DFT results

At the PET-MAD-S 1.6 (machine-learned potential) level, Ag₂CuSbTe₄ (#82) shows a shear modulus (Hill average) of 10.46 GPa, a Young's modulus (Hill average) of 29.00 GPa, an elastic constant C11 of 51.08 GPa, an elastic constant C12 of 40.46 GPa, an elastic constant C13 of 37.87 GPa and an elastic constant C33 of 48.49 GPa. According to SevenNet-l3i5 (machine-learned potential), the Ti-Au-Ag compound TiAu₆Ag (#12) has a shear modulus (Hill average) of 15.31 GPa, a Young's modulus (Hill average) of 44.23 GPa, a Poisson's ratio (Hill average) of 0.444, a longitudinal speed of sound in a polycrystal of 3.123 km/s, a transverse speed of sound in a polycrystal of 0.989 km/s and an elastic Debye temperature of 128.6 K. According to CHGNet 0.3.0 (machine-learned potential), TlNiGaF₆ (thallium nickel gallium fluoride) (#149) has a shear modulus (Hill average) of 9.77 GPa, a Young's modulus (Hill average) of 26.73 GPa, an elastic constant C11 of 64.79 GPa, an elastic constant C12 of 38.36 GPa, an elastic constant C13 of 22.81 GPa and an elastic constant C33 of 33.63 GPa. According to PET-MAD-S 1.6 (machine-learned potential), Li₂HgSnS₂Se₂ (#42) has a shear modulus (Hill average) of 16.96 GPa, a Young's modulus (Hill average) of 44.08 GPa, a Poisson's ratio (Hill average) of 0.299, a longitudinal speed of sound in a polycrystal of 3.554 km/s, a transverse speed of sound in a polycrystal of 1.901 km/s and an elastic Debye temperature of 217.5 K. According to Stillinger-Weber (force field), Cd₆HgTe₇ (cadmium mercury telluride) (#160) has a shear modulus (Hill average) of 19.06 GPa, a Young's modulus (Hill average) of 49.76 GPa, an elastic constant C11 of 70.19 GPa, an elastic constant C12 of 30.05 GPa, an elastic constant C13 of 27.51 GPa and an elastic constant C33 of 72.64 GPa. According to SevenNet-0+D3(BJ) (machine-learned potential), Ca₂AlTaO₆ (calcium aluminum tantalum oxide) (#225) has a shear modulus (Hill average) of 100.5 GPa, a Young's modulus (Hill average) of 255.1 GPa, an elastic constant C11 of 325.2 GPa, an elastic constant C12 of 113.5 GPa, an elastic constant C44 of 97.08 GPa and a Poisson's ratio (Hill average) of 0.269. According to r2SCAN+rVV10, PbSe (P63mc) has a shear modulus (Hill average) of 11.75 GPa, a Young's modulus (Hill average) of 30.23 GPa, an elastic constant C11 of 53.12 GPa, an elastic constant C12 of 24.26 GPa and an elastic constant C13 of 15.58 GPa. Experiment gives PbSe (Fm-3m) a shear modulus of 25.4 GPa and a Young's modulus of 64.8 GPa. At the MACE-MPA-0 (machine-learned potential) level, the Ni-Mg compound Ni₈Mg (#139) (using the Ni₈Al cell parameters) shows a shear modulus (Hill average) of 81.10 GPa, a Young's modulus (Hill average) of 212.9 GPa, an elastic constant C11 of 322.6 GPa, an elastic constant C12 of 83.77 GPa, an elastic constant C13 of 159.2 GPa and an elastic constant C33 of 256.8 GPa. According to EAM (force field), the Fe-Pt-Pd compound FePt₃Pd₁₂ (#123) has a shear modulus (Hill average) of 60.08 GPa, a Young's modulus (Hill average) of 165.2 GPa, an elastic constant C11 of 269.9 GPa, an elastic constant C12 of 196.2 GPa, an elastic constant C13 of 195.4 GPa and an elastic constant C33 of 264.0 GPa. At the EAM (force field) level, the Ti-Cu-Al compound Ti₄CuAl₅ (#123) shows a shear modulus (Hill average) of 25.76 GPa, a Young's modulus (Hill average) of 69.28 GPa, an elastic constant C11 of 145.8 GPa, an elastic constant C12 of 45.64 GPa, an elastic constant C13 of 60.32 GPa and an elastic constant C33 of 75.49 GPa. At the PET-OMat-S (machine-learned potential) level, the Mn-Cu-Au compound Mn₂CuAu₃ (#65) (remark: doubtful: it relaxed to a cell whose proportions differ from the given one's by over 8%) shows a shear modulus (Hill average) of 31.55 GPa, a Young's modulus (Hill average) of 87.08 GPa, a highest zone-centre vibration of the computed cell of 198.3 cm⁻¹, a Poisson's ratio (Hill average) of 0.380, a longitudinal speed of sound in a polycrystal of 3.509 km/s and a transverse speed of sound in a polycrystal of 1.543 km/s. According to PET-OMAD-S (machine-learned potential), YScTl₂Te₄ (yttrium scandium thallium telluride) (#10) has a shear modulus (Hill average) of 20.59 GPa, a Young's modulus (Hill average) of 51.92 GPa, a Poisson's ratio (Hill average) of 0.261, a longitudinal speed of sound in a polycrystal of 3.028 km/s, a transverse speed of sound in a polycrystal of 1.722 km/s and an elastic Debye temperature of 180.5 K. At the MACE-MPA-0 (machine-learned potential) level, the Fe-Zn compound FeZn₆ (#225) shows a shear modulus (Hill average) of 39.54 GPa, a Young's modulus (Hill average) of 103.4 GPa, an elastic constant C11 of 120.4 GPa, an elastic constant C12 of 74.49 GPa, an elastic constant C44 of 56.87 GPa and a Poisson's ratio (Hill average) of 0.308. According to PBEsol, Cu₃I₂ClBr₆ (#12) has a shear modulus (Hill average) of 9.38 GPa, a Young's modulus (Hill average) of 25.24 GPa, a Poisson's ratio (Hill average) of 0.346, a longitudinal speed of sound in a polycrystal of 2.796 km/s, a transverse speed of sound in a polycrystal of 1.358 km/s and an elastic Debye temperature of 153.2 K. According to SevenNet-0 (machine-learned potential), the Ta-Ag compound Ta₃Ag (#223) has a shear modulus (Hill average) of 36.53 GPa, a Young's modulus (Hill average) of 102.3 GPa, an elastic constant C11 of 246.6 GPa, an elastic constant C12 of 133.3 GPa, an elastic constant C44 of 27.03 GPa and a Poisson's ratio (Hill average) of 0.400. According to r2SCAN, the Nb-Au-Al compound Nb₂AuAl₃ (#166) (using the Nb₂NiAl₃ cell parameters) has a shear modulus (Hill average) of 144.5 GPa, a Young's modulus (Hill average) of 358.6 GPa, an elastic constant C11 of 394.4 GPa, an elastic constant C12 of 112.3 GPa, an elastic constant C13 of 147.6 GPa and an elastic constant C33 of 487.7 GPa.